Computed values

HSE06 ΔSCF on r²SCAN+rVV10 geometries predicts that a surface Al atom (bonded to 5 O; 2.4 Å below the adsorbate-free surface's top heavy atom; one of 2 alike) beside intact adsorbed pyridine on Al2O3 (amorphous, bare surface) (coverage 0.90 per nm²) (remark: one small patch, and a learned potential made the glass; a bond of the surface opens) has an Al 2p3/2 binding energy shift relative to the substrate peak of 0.13 eV.